Computed values

Formula  Space group  Case  Functional  Remark  Result
HfTaS2Se2  -  atomically thin sheet  optB86b-vdW  -  density of states N(E) averaged over approximately EF ± 0.4 eV 0.380 states/eV per atom
(11-20) Mg3Y4Bi surface  R-3m, rhombohedral  film thickness 10.6 Å  BEEF-vdW  -  work function φ 3.8 eV
Cr3Si-type Mo3Sn  -  Cu substitutional on Mo, site fraction 1/24  r²SCAN+D3(BJ)-ATM+SOC  -  density of states N(E) averaged over approximately EF ± 0.4 eV 0.564 states/eV per atom
SrMg2InGe  I4mm, tetragonal  neutral missing Sr atom, 25-atom supercell, referenced to the pure elements  WC  -  defect formation enthalpy ΔHf 3.1 eV
W2B  I4/mcm, tetragonal  Nb substitutional on W, site fraction 1/16  DFT-LDA  -  density of states N(E) averaged over approximately EF ± 0.4 eV 0.547 states/eV per atom
(001) CdZrF6 surface  Fm-3m, cubic  film thickness 4.2 Å  r²SCAN+rVV10  -  ionisation energy 9.5 eV
LaPdAlGaGe  C2, monoclinic  -  SevenNet-0 (machine-learned potential)  -  average volume per atom 20 Å³/atom
(110) Sr2Sn2Bi surface  Cmmm, orthorhombic  film thickness 8.7 Å  HSE  -  calculated Eg 0.0 eV
rock-salt InP  Fm-3m, cubic  Au substitutional on In, site fraction 1/27  GGA-PBEsol  doubtful  density of states N(E) averaged over approximately EF ± 0.4 eV 0.421 states/eV per atom
(100) CaNiGe surface  P4/nmm, tetragonal  film thickness 6.2 Å  r²SCAN  -  density of states N(E) averaged over approximately EF ± 0.2 eV 0.555 states/eV per atom
(100) HfO2 surface  Pbcn, orthorhombic  film thickness 9.8 Å  GGA-PBEsol  -  surface energy per unit area 1.9 J/m2
(110) La2O surface  P4/mmm, tetragonal  film thickness 10.2 Å  r²SCAN+SOC  doubtful: it includes the strain energy of another functional's geometry  surface energy per unit area 0.7 J/m2